First-principles data

Q: What does CHGNet 0.3.0 (machine-learned potential) give for FePdCo2 (space group I4/mmm) (+2.4% biaxial strain in the (001) plane, other dimensions held)?
A: The strain energy Es is 10.99 meV per atom and the average in-plane stress (tensile positive) is 5.915 GPa.